| formula | space group | system | functional | result |
|---|---|---|---|---|
| scandium palladium germanide Sc3PdGe3 | C2/m, monoclinic | (1 0 0) facet, 9.5 Å film | DFT-HSE06 | calculated band gap 0.00 eV |
| magnesium zinc tungsten nitride MgZn2WN4 | I-42m, tetragonal | Sb replacing Mg, 1 in 5 | DFT-r2SCAN | lattice constant a 4.773 Å; lattice constant c 8.891 Å; mean distance from the doped site to its 4 nearest neighbours 2.334 Å; change in volume per atom 2.330 % |